DFT results

## CoRuCaAs2 in I-4m2
MACE-MPA-0 (machine-learned potential) results
frequency of the lowest Γ-point optical mode (negative values denote imaginary frequencies): 116.6 cm^-1

## Mg2Co2Si in P4/mbm
PBEsol+DMFT results
largest lasting magnetic moment of any d shell in the paramagnetic regime: 0.160 Bohr magnetons
maximum equal-time d-shell moment: 1.316 Bohr magnetons
QP mass enhancement: 1.348